Computed values

crystal	symmetry	system	method	remark	result
pristine Si(100) in the p(2×2) buckled-dimer reconstruction after an uptake of 1.7 HCl nm⁻²	-	recoil ejection of SiCl from the surface, whole SiCl group kicked along the outward surface normal, 3 Si–Si bonds to the surface, group's Si atom 1.94 Å below the topmost atom, 1.18 nm² cell, 0 K	RPBE on r2SCAN geometries	the same calculation in r2SCAN missed its lab check on differences between elements' cohesive energies	E_removal (neutral SiCl to infinite separation, unrelaxed) 5.31 eV
nitrogen vacancy near the Si3N4/Si(001) interface	-	site with 3 bonded Si neighbours, 0.5 Å into Si from interface 2	HSE06	one site in one model; the carrier is trapped on other atoms nearby; its rebonding leaves an atom further out short of a bond; this method missed its lab check	ε(+1/0) − E_VBM, Si 0.01 eV; distance of the (+1/0) trap level below EC of Si 1.12 eV; (+1/0) charge transition level above the a-Si3N4 VBM 1.44 eV; energy from the +1/0 transition level up to the amorphous Si3N4 CBM 3.00 eV
hydroxylated anatase TiO2(001), with 4.7 terminal OH per nm²	-	reaction O-TiCl3* + H2O → O-TiCl2(OH)* + HCl (co-reactant's ligand exchange; following O-H* + TiCl4 → O-TiCl3* + HCl; the grafted Ti is bonded to one O and one OH of the surface), 1.28 nm² cell	r2SCAN+rVV10	not checked against measurements	reaction energy for the lowest-energy site found, between separated reactants and separated products -0.34 eV
low-cristobalite SiO2 (101) facet terminated by single silanols at 4.9/nm²	-	C atom (in C3H8O2V; bonded to 3 H and C; one of 2 alike) of the adsorbed product of the step O-VO(OiPr)2* → O-VHO(OiPr)* + Me2C=O (earlier: VO(OiPr)3 binds at O-H and loses OiPr as iPrOH), adsorption density 0.61 nm⁻²	HSE06 ΔSCF on r2SCAN+rVV10 geometries	not checked against measurements; the product may have lower forms	core-level C 1s binding-energy shift (relative to C bonded to 3 H and C in gaseous VO(OiPr)3) -0.06 eV
hydroxylated m-HfO2(001) slab with 7.6 bridge-bonded OH per nm² of surface	-	surface Hf atom (bonded to 6 O, and to F of the adsorbate; 1.1 Å below the adsorbate-free surface's top heavy atom) beside reacted hexafluorobutadiene (turned into C4HF6 (with H from the slab, on Hf and O)), adsorption density 0.95 nm⁻²	r2SCAN ΔSCF on r2SCAN+rVV10 geometries	its lab check passed, but had no case like this; other products may be lower; less sure for a transition metal in a compound	EB(Hf 4f7/2) − EB(substrate Hf 4f7/2) -0.19 eV; Hf 4f7/2 BE shift from the substrate line (initial-state part only) -0.36 eV; Hf 4f7/2 final-state shift vs. the substrate line 0.17 eV
bare (111)-oriented aluminum surface	-	Cl atom (in Cl3Si; bonded to Si; one of 3 alike) of the adsorbed product of the step SiCl4 → SiCl3* + Cl*, adsorption density 0.91 nm⁻²	r2SCAN+rVV10	the product may have lower forms	d_Cl-Si 2.08 Å; vertical distance above the highest heavy atom of the adsorbate-free surface 3.4 Å
reaction Ir(MeCp)(cod)* → Ir(cod)* + (MeCp)* on Ir(111) precovered with 5.0 O per nm²	-	1.61 nm² cell, cod: 1,5-cyclooctadiene	harmonic transition-state theory on optB88-vdW//rev-vdW-DF2	the same calculation in rev-vdW-DF2 missed its lab check on clean surfaces' barriers; the barrier may be too high, as the path starts above the reactants' lowest state; the saddle is mainly another motion than the bond's breaking; may be too fast, as any rise to the separated fragments isn't counted	log10 kf(200 °C) in s⁻¹ 2.3; log10 kf(300 °C) in s⁻¹ 4.2; log10 kf(400 °C) in s⁻¹ 5.6
reaction AlH2(acac)* → AlH2* + acac* on Al/Cu-terminated η2-CuAl(001) (axes b < c < a)	-	acac: acetylacetonate	r2SCAN+rVV10//rev-vdW-DF2	the same calculation in rev-vdW-DF2 missed its lab check; no saddle was found on the path	energy of the highest point on the proposed path relative to the adsorbed reactant 1.42 eV; top of the proposed energy profile, with the gas-phase reactant as the zero of energy -1.48 eV
ligand dissociation on Al/Ru-terminated RuAl(110) (*Ru(cyclo[CH2CHCHCHCHCH])(CO)3 → *Ru(CO)3 + *cyclo[CH2CHCHCHCHCH])	-	-	RPBE//rev-vdW-DF2	this method puts whole depositions too far uphill; a ligand is bound by another atom than usual	ΔE of reaction with adsorbates at infinite separation -0.80 eV
β-Si3N4(0001) with surface densities of 6.0 nm⁻² for NH2 and 6.0 nm⁻² for NH	-	band of the symmetric Si-N stretch of NH bonded to two Si (mixed with the antisymmetric Si-O stretch of O bonded to C and Si; the lower in wavenumber of 2 such; one mode per cell) at the reacting site after the step N-H* + Si(nPr)(OMe)3 → N-Si(nPr)(OMe)2* + MeOH, cell covering 1.5 square nanometres	r2SCAN+rVV10	not checked against measurements; the product may have lower forms	infrared band strength per cell for out-of-plane polarisation 9.6 km/mol
O vacancy close to the GaN(0001)/Al2SiO5 interface	-	4.8 Å from the N-face GaN (000-1) interface (interface 2) into the amorphous Al2SiO5, bonded to 3 Al	HSE06	one site in one model; includes a wider rearrangement of the stack; not converged with the cell's size; a lower structure may be missing; this method missed its lab check	effective correlation energy U for defect charge q = +1 -2.15 eV
N diffusion along the (10-11)[1-210] symmetric tilt grain boundary in hcp Ti	-	-	RPBE	the same calculation in r2SCAN missed its lab check	N interstitial migration barrier along [1-210] 2.00 eV; N interstitial migration barrier along [10-1-2] 2.27 eV
gallium sesquioxide	R-3c, #167	corundum structure, (0001)[1-100] shear, all other stress components relaxed	r2SCAN	-	lowest phonon frequency at 15.8% shear strain (small-supercell wavevectors, translational modes excluded, negative if imaginary) 2.56 THz
amorphous HfO2 on monolayer WSe2	-	Se atom (bonded to 3 W at 2.52 to 2.53 Å; 3.0 Å from the defect's centre; 1.5 Å into the monolayer WSe2 from the interface) at an O dangling bond (backed by one Hf) (charge -1; 1.0 Å into the amorphous HfO2 from the interface) in a stack	r2SCAN ΔSCF on HSE06+D3(BJ) geometries	atoms' shifts narrowly missed their lab check; one small model of the interface	Se 3d core-level binding-energy shift relative to the mean line inside the defect-free monolayer WSe2 -0.31 eV
reaction HiPr-amd* → iPr-amd* + H* on Al-terminated Ni2Al3(10-11)	-	HiPr-amd: N,N'-diisopropylacetamidine, iPr-amd: N,N'-diisopropylacetamidinate	harmonic transition-state theory on RPBE//rev-vdW-DF2	-	log10 kf(200 °C) in s⁻¹ 4.2; log10 kf(300 °C) in s⁻¹ 5.9; log10 kf(400 °C) in s⁻¹ 7.1; common logarithm of the rate constant of the back reaction in s⁻¹ per site, at 300 °C and unit coverages -5.0; reactive sticking coefficient at 300 °C (log10) -11.3
reaction N2H4* → 2 NH2* on Rh(111) precovered with 2.5 Me-amd per nm²	-	1.57 nm² cell, Me-amd: N,N'-dimethylacetamidinate	rev-vdW-DF2	not checked against measurements	ΔE of reaction with adsorbates at infinite separation -1.30 eV
amorphous indium gallium zinc oxide with an atomic ratio of In:Ga:Zn = 2:1:3	-	O atom (bonded to 4 Zn; 3.82 Å from the defect) at interstitial H (charge -1; as a hydroxyl; nearest metals Zn at 2.5 Å, Ga at 2.7 Å, Zn at 2.7 Å, In at 2.9 Å and In at 2.9 Å)	r2SCAN	such values missed their lab check; a learned potential made the glass; it may ionize in a larger cell; metals trap two of the electrons, and in HSE06 such forms are almost never as stable as charge +1; includes a lasting rearrangement of the glass	¹⁷O quadrupolar coupling constant C_Q -1.39 MHz; EFG tensor asymmetry 0.17
CH3OH adsorbed on Mo(110) precovered with 2.3 (EtCp) per nm²	-	1.75 nm² cell	RPBE//rev-vdW-DF2	the same calculation in rev-vdW-DF2 missed its lab check on clean surfaces	adsorption energy ΔE_ads (exothermic negative) 0.13 eV
MgAl2O4 glass	-	one H2O molecule, at the minimum-energy site of one simulation cell, centre 2.02 Å from the closest atom of the guest-free glass, closest contact H···O = 1.50 Å	r2SCAN on r2SCAN+rVV10 geometries	not checked against measurements; a learned potential made the glass; bonds of the glass change; for the intact gas, which may also react with the glass	insertion energy (from the gas phase, negative when bound) -1.03 eV
triply charged cation [Au(C3H4N2)2(H2O)2]³⁺ in water	-	square planar, singlet, ligand bound by 2 ring N, protonated at ring N ×2; ligand, in any protonation state: pyrazole	ωB97M-V/SMD//B3LYP-D4 with no outer waters	-	Wiberg bond order of the Au–N(ring) bond 0.52; Wiberg bond order between Au and coordinated water 0.32
As_S-doped HfS2 (P-3m1) at 5.56% site fraction, 1.7×10²¹ As/cm³	-	neutral dopants periodically arranged in the layered bulk, cell fixed to the undoped r2SCAN+rVV10 one, spin-orbit interaction omitted	TASK on r2SCAN+rVV10 geometries	not checked against measurements; its carriers are neither clearly free nor bound; the valence band edge is ill-defined	calculated second-lowest minority-spin impurity band in the forbidden gap, mean energy relative to the valence band edge 0.51 eV; calculated bottom of the second-lowest minority-spin impurity band in the gap above the valence band edge 0.20 eV; calculated upper edge of the second-lowest minority-spin in-gap impurity band relative to the VBM 0.87 eV; filling of the second-lowest minority-spin dopant-induced band in the gap 24 %; share of the second-lowest minority-spin impurity band in the gap residing on As 34 %; weight of the second-lowest minority-spin in-gap impurity band on the atoms neighboring As 21 %
rock salt ZnO with Li on 8.33% of the cation sites and compensating vacancies on 4.17% of the O sites	-	stress-free, one quasi-random Zn44Li4O46 cell	HSE06 on r2SCAN+rVV10 geometries	this method missed its lab check	calculated bandgap energy (counting any defect levels) 2.36 eV
Al diffusion along the Σ13 (320)[001] symmetric tilt grain boundary in fcc Cu	-	-	RPBE	the same calculation in r2SCAN missed its lab check	substitutional Al energy relative to the most stable Al site there 0.00 eV; ΔE(Al_Cu–V_Cu) vs. the lowest-energy Al configuration there 0.19 eV; relative energy of the Al interstitial or interstitialcy, referenced to the most stable Al state there 0.26 eV
wurtzite AlN	P63mc	Ga on Al's site next to Ge on Al's site, charge 0, spin 1/2, about Cs symmetry, nucleus: Al with 4 N at 1.86 to 1.89 Å, 3.19 Å from the atom with the most spin	PBEsol on HSE06 geometries	this charge is never the stable one; the isotropic part lacks core polarization	²⁷Al isotropic hyperfine coupling constant 22.8 MHz; ²⁷Al dipolar hyperfine coupling b (A∥ = a_iso + 2b) 1.73 MHz